Q: What does PET-OMAD-S (machine-learned potential) give for CaPbSSe (R3m)?
A: The Voigt–Reuss–Hill shear modulus is 27.86 GPa, the Young's modulus (Voigt–Reuss–Hill average) is 70.73 GPa, the C11 is 82.43 GPa, the C12 is 26.02 GPa, the C13 is 40.84 GPa and the C33 is 81.35 GPa.

Task: estimate the PBEsol result for CuAuCdSiTe4 (I-4).
Answer: mean atomic volume 28.6 Å^3/atom

Q: What does PBEsol give for In6GaAs7 (R3m)?
A: The calculated bandgap energy is 0.00 eV.

Task: estimate the Stillinger-Weber (force field) result for Cd2ZnSe2Te (Imm2).
Answer: max. Γ phonon freq. (computed cell) 301.5 1/cm